When tetragonal Ir<sub>2</sub>AuSi<sub>2</sub>(101) surface (space group I4/mmm, No. 139) (3.5 Å slab) is calculated with HSE06 (remark: doubtful), the N(E) within ~0.2 eV of E<sub>F</sub> is 0.261 states/eV per atom.
We ran r2SCAN on orthorhombic Ge<sub>3</sub>C<sub>2</sub> (space group Imm2, No. 44) and found that its N(E) within ~0.2 eV of E<sub>F</sub> is 0.049 states/eV per atom.
We ran PBEsol on tetragonal Ba<sub>3</sub>Mg<sub>2</sub>(101) surface (space group P4/mmm, No. 123) (8.4 Å slab) and found that its N(E) within ~0.2 eV of E<sub>F</sub> is 1.403 states/eV per atom.
We ran HSE06 on orthorhombic TiV<sub>2</sub>Ir(110) surface (space group Ama2, No. 40) (9.8 Å slab) and found that its N(E) within ~0.2 eV of E<sub>F</sub> is 0.648 states/eV per atom.